PET-OMat-S (machine-learned potential) gives Ti9Al3C2N (P-3m1) an E_mix (ref. Ti3AlN and Ti3AlC, both Pm-3m) of -2.296 meV/atom.